Calculated properties

wurtzite gallium(III) nitride (P63mc, No. 186), (10-10) facet, 5.5 Å film | vdW-DF-cx | E_vac − E_VBM: 5.74 eV; vs measured: GaN (P63mc): ionisation energy 7.5 eV (p-type; sum of electron affinity and band gap)
CoCu (R-3m, No. 166) | AM05 (remark: doubtful: it includes the strain energy of another functional's geometry) | formation enthalpy: 0.15 eV atom⁻¹
manganese(II) selenide (R-3m, No. 166) | r2SCAN | calculated widest band gap in the vicinity of the Fermi level: 1.457 eV | calculated highest occupied to lowest unoccupied eigenvalue gap: 1.457 eV; vs measured: MnSe (NaCl type, Fm-3m): band gap 2.5 eV
Ti5VN6 (C2/m) | PET-OMat-S (machine-learned potential) | min. optical phonon freq. at Γ (imag. as negative): 92.10 cm⁻¹